First-principles data

transition-state theory on rev-vdW-DF2//r2SCAN+rVV10 predicts that the reaction Zr(NMe2)4 → C8H23N4Zr* + H* (by C-H scission; Zr(NMe2)4 = tetrakis(dimethylamido)zirconium) at a full inhibitor layer of butanethiol (bound by BuSH → C4H9S* + ½ H2; 6.1 per nm²), less one molecule per cell, on bare Cu(111) surface (surface cell area 1.48 nm², p = 10 Pa) (remark: not checked against measurements; a product has no bond to the surface, and might desorb; with estimated vibrations) has a log10 of the reverse rate constant in s⁻¹ (250 °C) of 0.1.
ωB97M-V//ωB97X-D3(BJ) predicts that the gas-phase dissociation TaCl4(StBu)⁺ → TaCl3(StBu)⁺ + Cl (remark: not checked against measurements) has a dissociation energy at 0 K of 1.67 eV.
scalar-relativistic ωB97M-V gives an isolated pair of neutral Al and Pb atoms (lowest electronic state found, head-on collision, by centre-of-mass energy) (remark: not checked against measurements) a distance of closest approach (at 300 eV) of 0.826 Å, a distance of closest approach (at 1000 eV) of 0.579 Å and a distance of closest approach (at 3000 eV) of 0.402 Å.
r²SCAN gives aluminum interstitial in amorphous WO₃ (q = +3, cell-to-cell mean) (remark: not checked against measurements; a learned potential made the glass; a lower path may be missing) a barrier to migrate 10 Å from its lowest site of 2.81 eV.
transition-state theory on r2SCAN+rVV10 gives (1,3-cyclohexadiene)(p-cymene)ruthenium adsorbed on a full inhibitor layer of bis(dimethylamino)dimethylsilane (bound by SiMe2(NMe2)2 + H* → SiC4H12N* + C2H7N; 2.1 per nm²), less one molecule per cell, on amorphous SiO2 with 4.1 OH per nm² (1.45 nm² cell) (remark: not checked against measurements; one patch of a glass that a learned potential made; the reference layer relaxed to a lower form; the slab has a lower form; with estimated vibrations) a Arrhenius activation energy of molecular desorption (250 °C) of 0.84 eV, a log10 of the prefactor of molecular desorption in s⁻¹ (250 °C) of 18.9, a log10 of the rate constant of molecular desorption in s⁻¹ (150 °C) of 8.9, a log10 of the rate constant of molecular desorption in s⁻¹ (250 °C) of 10.9 and a log10 of the rate constant of molecular desorption in s⁻¹ (350 °C) of 12.2.
r2SCAN+rVV10 predicts that a surface Si atom (bonded to 3 Si, and to C of the adsorbate; 0.6 Å below the adsorbate-free surface's top heavy atom; one of 2 alike) beside intact adsorbed CH2 on (2×1)-reconstructed Si(100) surface with each dimer atom capped by one H (surface coverage 0.85 nm⁻²) (remark: at best metastable, as a reacted form is lower; a bond of the surface opens) has a shortest bond length Si-Si of 2.37 Å, a longest bond length Si-Si of 2.43 Å and a bond length Si-C (to the adsorbate) of 1.93 Å.
RPBE//rev-vdW-DF2 gives CHNH₂(a) → NH₂(a) + CH(a) on fluorine-precovered iridium (111) at 9.7 F nm⁻² (slab area 1.03 × 10⁻¹⁴ cm² per cell) (remark: not checked against measurements) a reaction energy (each species adsorbed separately) of 0.39 eV.
rev-vdW-DF2//r2SCAN+rVV10 predicts that the reaction N-H* + SiH4 → N-SiH3* + H2 on NH₂/NH-terminated amorphous Si₃N₄ (4.3 NH₂/nm², 4.3 NH/nm²) (1.16 nm² of surface per supercell) (remark: not checked against measurements; its edge-sharing tetrahedra may be unusually reactive; one patch of a glass that a learned potential made; the slab has a lower form) has a reaction energy (from the separated reactants to the adsorbed products) of -0.67 eV, a reaction energy (from the separated reactants to the separated products) of -0.58 eV and a desorption energy of the gaseous product of 0.09 eV.
PBEsol predicts that P42/nmc tetragonal ZrO₂, Ba on 3.12% of cation sites, compensating O vacancies on 1.56% of O sites (ε_xx = ε_yy = -3% referred to the polar phase's (001) plane, this phase's own lowest-energy orientation, one SQS realization, Zr₃₁BaO₆₃) (remark: not checked against measurements) has a theoretical band gap (counting any defect levels) of 3.88 eV.
r2SCAN-D4//ωB97X-D3(BJ) predicts that the gas-phase dissociative electron attachment e⁻ + allyl → CH2=C=CH2 + H⁻ (parent molecule: allyl radical) (remark: not checked against measurements) has a thermochemical threshold energy at 0 K of 1.89 eV.
ωB97M-V//ωB97X-D3(BJ) predicts that the polar dissociation of an isolated CHClI₂ molecule to CHI₂⁺ and Cl⁻ by electron impact (remark: not checked against measurements) has a thermochemical threshold energy at 0 K of 7.38 eV.
r²SCAN predicts that an In atom (bonded to 5 O; 3.33 Å from the defect) at interstitial H (charge -1; as H on metal; nearest metals In at 1.9 Å, In at 2.0 Å, Ga at 3.2 Å, Ga at 3.3 Å and In at 3.3 Å) in amorphous oxide with a metal composition of In:Ga:Zn = 2:1:1 (remark: not checked against measurements; a learned potential made the glass; usually not the lowest form at this charge; without the cell's charged background, about 0.2 eV higher per unit of positive charge; with the core hole its sign may differ) has an initial-state In 1s binding-energy shift (relative to its element's mean in the defect-free film) of -0.15 eV and an initial-state In 1s binding-energy shift (relative to the same atom without the defect) of -0.01 eV.